Simulation summary

Formula; Space group; Method; Computed band gap [eV]
CuZnAl2GeSi2BN8; Pc; HSE06; 3.6
MgSnSb2; I-42d; HSE06; 1.0
SrTa2N4; Cmcm; HSE06; 1.1
ordered Ge0.0625Si0.9375C; Pm; HSE06+D3; 3.0